DFT results

1. Mg₁₂As₆BiP in R3̄m, #166: PET-OMAD-S (machine-learned potential) (remark: doubtful: the cell and its end members may not have kept one structure) mixing energy relative to Mg₆As₃P and Mg₆As₃Bi in the R3̄m structure 12.02 meV per atom